Simulation summary

Ge$_{5}$Si in P3m1, No. 156, indium-on-silicon substitution, 1-in-4 replacement by GGA-PBEsol → lattice parameter a 4.008 Å, unit-cell edge length c 9.836 Å, ⟨d$_{NN}$⟩ (dopant site, 4-fold coordination) 2.572 Å, per-atom volume change ΔV/V$_{0}$ 2.444 %
molybdenum hydride (MoH) in P4$_{2}$/mmc, No. 131, fluorine-on-hydrogen substitution, doped with 25% fluorine by GGA-PBE → lattice parameter a 3.011 Å, unit-cell edge length c 4.725 Å, ⟨d$_{NN}$⟩ (dopant site, 4-fold coordination) 2.172 Å, per-atom volume change ΔV/V$_{0}$ 12.67 %
Cd$_{8}$S$_{5}$Se$_{3}$ in P3m1, No. 156 by r²SCAN → lattice parameter a 4.224 Å, unit-cell edge length c 27.59 Å
LaCuOSe in P4/nmm, Pb substituting for La, 1 in 8 by GGA-PBEsol → lattice parameter a 4.019 Å, unit-cell edge length c 8.743 Å, ⟨d$_{NN}$⟩ (dopant site, 4-fold coordination) 2.415 Å, per-atom volume change ΔV/V$_{0}$ 1.298 %
NiBrI in R3m, No. 160, chlorine-on-bromine substitution, 1-in-8 replacement by PBE+D3(BJ) → lattice parameter a 3.774 Å, ⟨d$_{NN}$⟩ (dopant site, 3-fold coordination) 2.482 Å, per-atom volume change ΔV/V$_{0}$ -0.694 %
strontium titanium niobium oxide (Sr$_{2}$TiNbO$_{6}$) in I4/m, No. 87 by GGA-PBEsol → lattice parameter a 5.580 Å, unit-cell edge length c 7.941 Å
gallium aluminum nitride (GaAlN$_{2}$) in P3m1, No. 156, silicon-on-aluminum substitution (site 3 of 3), doped with 16.7% silicon by r²SCAN → lattice parameter a 3.152 Å, unit-cell edge length c 15.26 Å, ⟨d$_{NN}$⟩ (dopant site, 4-fold coordination) 1.856 Å, per-atom volume change ΔV/V$_{0}$ 0.299 %
Sb$_{4}$SeTe$_{5}$, silicon-on-antimony substitution (next to 2 Se and 4 Te) in a sheet, 1-in-8 replacement by GGA-PBE → lattice parameter a 4.227 Å, b lattice parameter 7.312 Å, thickness between the outermost atoms 7.435 Å, ⟨d$_{NN}$⟩ (dopant site, 6-fold coordination) 2.868 Å, areal strain based on area per atom -1.948 %
CSi$_{3}$O$_{8}$ in P$\bar{4}$, No. 81 by GGA-PBEsol → lattice parameter a 4.571 Å, unit-cell edge length c 7.012 Å, density ρ 2.541 g cm⁻³, mean distance to the closest neighbouring atom 1.525 Å, mean interatomic distance between carbon and its 4 nearest neighbouring atoms 1.396 Å
indium gallium selenide (In$_{2}$GaSe$_{3}$) in P1, No. 1, tin-on-gallium substitution (site 2 of 2), 1-in-6 replacement by r²SCAN+D3(BJ) → lattice parameter a 6.837 Å, b lattice parameter 6.836 Å, unit-cell edge length c 8.688 Å, ⟨d$_{NN}$⟩ (dopant site, 4-fold coordination) 2.730 Å, per-atom volume change ΔV/V$_{0}$ 1.350 %
HfZr2TiSi4 in Pm by GGA-PBE → lattice parameter a 5.238 Å, b lattice parameter 3.761 Å, unit-cell edge length c 6.884 Å, cell angle beta (conventional cell) 90.63 deg
Al$_{5}$P$_{4}$As in I$\bar{4}$m2, No. 119, sulfur-on-phosphorus substitution (site 1 of 2), 1-in-12 replacement by GGA-PBEsol → lattice parameter a 3.892 Å, unit-cell edge length c 27.55 Å, ⟨d$_{NN}$⟩ (dopant site, 4-fold coordination) 2.430 Å, per-atom volume change ΔV/V$_{0}$ -0.604 %